* baddeleyite-type HfO2, F_{i}–In_{Hf}: DFT-r2SCAN (remark: In_Hf–F_i(0) can rearrange into a lower defect; the host may rearrange around In_Hf–F_i(0); In_Hf–F_i can rearrange into a lower defect; the host may rearrange around F_i(0); F_i can rearrange into a lower defect) binding energy (positive if they attract) (In_Hf(0) + F_i(0) → In_Hf–F_i(0)) 1.24 eV
* (001) tetragonal AgMg2AlSe4 surface (space group I-42m), top layer half a plane of Mg, then 2 Se: r2SCAN+rVV10 outer atoms move out from slab middle (Mg) -2.13 Å
* β-Si3N4, Ti_{Si}–C_{Si}: DFT-r2SCAN binding energy (positive if they attract) (C_Si(+1) + Ti_Si(0) → C_Si–Ti_Si(+1)) 0.64 eV, binding energy (positive if they attract) (C_Si(0) + Ti_Si(0) → C_Si–Ti_Si(0)) 0.32 eV, binding energy (positive if they attract) (C_Si(0) + Ti_Si(-1) → C_Si–Ti_Si(-1)) 0.67 eV, binding energy (positive if they attract) (C_Si(-1) + Ti_Si(-1) → C_Si–Ti_Si(-2)) 0.88 eV, binding energy (positive if they attract) (C_Si(-2) + Ti_Si(-1) → C_Si–Ti_Si(-3)) -0.03 eV
* moskvinite KNa2YSi6O15, V_{O}, 8h site at (0, 0.12, 0.41), under the most favorable growth conditions for the defect: r2SCAN with HSE06 band edges (remark: further charges may be stable) formation energy with Fermi level at valence band top (charge +2) -5.52 eV, formation energy with Fermi level at valence band top (charge 0) 1.30 eV